DFT results

cubic perovskite SnBaO$_{3}$ by RPBE (remark: doubtful: it includes the strain energy of another functional's geometry) => ΔE$_{f}$ -1.97 eV per atom
wurtzite SiGe in #186 by PBE => ΔE$_{f}$ 0.05 eV per atom
NbSn2S6 in P-3m1 by PBE+D3(BJ) => ΔE$_{f}$ -0.71 eV per atom
Hf3NbC4 in R-3m by MACE-MPA-0 (machine-learned potential) => ΔE$_{f}$ -0.92 eV per atom
VCl in #225 by AM05 (remark: not the ground state) => ΔE$_{f}$ 0.23 eV per atom
Co$_{3}$Mn$_{4}$YO$_{12}$ in #204 by PBE+U => ΔE$_{f}$ -1.95 eV per atom
ScGaTe3 in P3m1 by PBE+D3(BJ) => ΔE$_{f}$ -0.45 eV per atom
Pt$_{2}$Ge in #194 by MACE-MPA-0 (machine-learned potential) (remark: doubtful: it relaxed to a cell whose proportions differ from the given one's by over 8%) => ΔE$_{f}$ -0.27 eV per atom